Simulation summary

Compound	Space group	Method	Calculated band gap [eV]
GeF2	No. 19	GW (G0W0 from r²SCAN)	6.86
LiCaCrF6	P-31c	HSE	6.05
Ba2AgGe3	No. 69	r²SCAN	0.00
Li3MnBr6	No. 14	r²SCAN+U+rVV10	0.65
AcCuSbH	No. 156	HSE	0.82
PtCu7	No. 225	r²SCAN	0.00
FeZn4	No. 87	r²SCAN	0.00
Ba2Cu2PuSe5	No. 12	HSE	0.21